DFT results

* Ga2AlFe9 (P-3m1, no. 164): mBEEF (remark: doubtful: it includes the strain energy of another functional's geometry) energy of mixing from Fe3Ga and Fe3Al in the Pm-3m structure 1.333 meV/atom